Calculated properties

Task: estimate the r²SCAN result for a sheet of Sc2S3.
Answer: E_vac − E_CBM 4.98 eV

Task: estimate the r²SCAN result for the (110) surface of Cs2Al2P2S in C2/m (11.2 Å film).
Answer: E_vac − E_CBM 0.91 eV

Task: estimate the HISS result for a neutral Cr-on-In antisite in a sheet of InCrS3 (20-atom cell) (remark: doubtful).
Answer: E_vac − E_CBM 4.92 eV

Task: estimate the HSE result for the (100) face of NaLiZnO2 in C2/m (21.1 Å film).
Answer: E_vac − E_CBM 1.62 eV

Task: estimate the GGA-PBEsol result for the (001) face of Bi2Te2Se in P2_1/m (11.9 Å film).
Answer: E_vac − E_CBM 4.02 eV

Q: What does HLE16 give for the (001) face of Tl2ZnF4 in I4/mmm (6.9 Å film)?
A: The E_vac − E_CBM is 1.95 eV.

Q: What does BEEF-vdW give for the (11-20) face of MgPtO3 in R3c (10.3 Å film)?
A: The E_vac − E_CBM is 6.21 eV.

Task: estimate the HISS result for the (100) face of RbNa2Bi in Pmmn (10.9 Å film).
Answer: E_vac − E_CBM 2.79 eV